Simulation summary

r2SCAN run on MgZn4S3O2 in #44 finished: static dielectric constant = 9
r2SCAN+rVV10 run on Si5C in I-4m2, (100) surface, 5.4 Å film, hydrogen-capped finished: surface energy relative to the bulk and H2 molecules = -0.159 J/m²
revTPSS run on Ruddlesden-Popper Ba2SnO4 in I4/mmm, (001) surface, 19.8 Å film finished: ionization potential = 3.7 eV
PBEsol run on In2GeSiO7 in #8, neutral O vacancy (site 2 of 5), 33-site supercell finished: computed widest gap near the Fermi level = 2.183 eV, computed gap between filled and empty levels = 2.183 eV
r2SCAN run on MgSnBi2 in #160, Sb substituting for Sn, 1 in every 7 substituted finished: density of states within about 0.4 eV of the Fermi level = 0.213 states/eV per atom
PBEsol+D3(BJ) run on antifluorite Li2Se in Fm-3m, (111) surface, 3.4 Å film finished: electron affinity = 1.0 eV
PBEsol run on MnP-type PdGe, Si substituting for Ge, dopant: Si, 6.25% finished: density of states within about 0.4 eV of the Fermi level = 0.279 states/eV per atom
PET-OMat-S (machine-learned potential) run on fcc Rh, neutral N interstitial, 27-site supercell, all Δμ = 0 relative to the elemental phases finished: formation energy = 1.4 eV
SCAN run on ScTaB4 in #47, neutral H interstitial, 24-site supercell, all Δμ = 0 relative to the elemental phases (remark: doubtful: it includes the strain energy of another functional's geometry) finished: formation energy = 1.5 eV
PBE run on HfS2, neutral Hf vacancy in a sheet, 36-atom cell finished: electron affinity = 5.1 eV
RPBE run on CaPbMo2O8 in #82, neutral Cu interstitial, 24-site supercell finished: net spin moment of the cell = 0.999 μB, largest spin moment on one atom = 0.505 μB
r2SCAN run on Si4CGe3 in R3m, In substituting for Si (next to 4 Ge), 6.25% In finished: density of states within about 0.4 eV of the Fermi level = 0.106 states/eV per atom
optB88-vdW run on ordered TaBr2.5Cl1.5 in #8, neutral Li interstitial, 30-site supercell, all Δμ = 0 relative to the elemental phases (remark: doubtful: it includes the strain energy of another functional's geometry) finished: formation energy = -2.1 eV
LDA run on SnSb2Te4 in #166, two-dimensional (2D) nanosheet, N = 2 layers finished: ionization potential = 4.9 eV
LDA run on Mg2CdC3N6 in #12 (remark: doubtful: it includes the strain energy of another functional's geometry) finished: energy of mixing from MgCN2 and CdCN2 in the R-3m structure = 2.842 meV/atom
HSE06 run on MoTe2, Sb substituting for Te in a sheet, 7.14% Sb finished: computed gap between filled and empty levels = 0.000 eV
PBE run on Ti2Ag(110) slab in #139, film thickness 4.0 Å finished: work function = 3.8 eV
PBEsol run on HfZrNb2O8 in #25, neutral O vacancy (site 4 of 6), 24-site supercell, all Δμ = 0 relative to the elemental phases finished: formation energy = 4.5 eV
PBE run on ordered Sc0.5In0.5N in #123 finished: formation energy = -0.7 eV/atom
PBEsol run on orthorhombic NiGe(001) slab in #62, film thickness 5.7 Å finished: density of states within about 0.2 eV of the Fermi level = 0.512 states/eV per atom
MACE-MPA-0 (machine-learned potential) run on pilsenite (Bi4Te3) finished: formation energy = -0.2 eV/atom
PBEsol run on Ga2Al2P3Cl3, (100) film, about 10 Å thick (on the ordered crystal's own axes), with N for the outermost P finished: computed smallest direct gap = 2.133 eV
PBE run on CdSb-type ZnSb(010) slab, film thickness 3.9 Å finished: ionization potential = 4.6 eV
LDA run on WSeTe in #160, two-dimensional (2D) nanosheet, layer count 1 finished: computed band gap = 1.5 eV
PET-OMat-S (machine-learned potential) run on SnSi5Ge6 in #156 finished: elastic constant C44 = 39.92 GPa, Poisson's ratio (Hill average) = 0.220, Vickers hardness (empirical estimate) = 6.833 GPa
HSE06@PBE run on MgZn5O6(10-10) slab in #157, film thickness 14.8 Å finished: computed band gap = 3.0 eV
MS2 run on wurtzite GaN in P63mc finished: computed band gap = 1.8 eV [expt.: band gap = 3.45 eV (298 K, direct)]
PBE+D3(BJ) run on CsSbS2 in P21/c, Cl substituting for S (6-fold site), 12.5% Cl finished: net spin moment of the cell = 1 μB, largest spin moment on one atom = 0.756 μB
LDA run on Zn, (10-10) film, about 12 Å thick, with Ga for the outermost Zn finished: work function = 4.1 eV
PBEsol run on ordered Ge1.5Sn1.5N4 in #5, neutral N vacancy (site 2 of 4), 28-site supercell, all Δμ = 0 relative to the elemental phases finished: formation energy = 1.3 eV
PBEsol run on MnP-type CoP(100) slab, film thickness 10.0 Å finished: surface energy = 2.3 J/m2
AM05 run on rock-salt HfN(001) slab in #225, film thickness 15.9 Å (remark: doubtful: it includes the strain energy of another functional's geometry) finished: surface energy = 1.8 J/m2